When tetragonal Ac2NiO4 (space group I4/mmm, #139) is calculated with r2SCAN+U+rVV10, the formation energy is -3.02 eV per atom.
When Li8MgGe (space group P4/n) is calculated with DFT (PBE), the formation energy is -0.15 eV per atom.